platinum monoboride (P4/nmm); PBEsol+SOC (remark: doubtful: the k-mesh, or the interpolation on it, may be too coarse); Fermi velocity averaged over the Fermi surface 3.938 10⁵ m/s
La-Y-Au-Zn compound LaYAuZn (P4mm); N12 (remark: without LO-TO splitting); top zone-centre optical mode 143 1/cm